Simulation summary

## Mg3HfSn2O9 (space group P4/mmm)
PBEsol results
theoretical band gap: 0.7 eV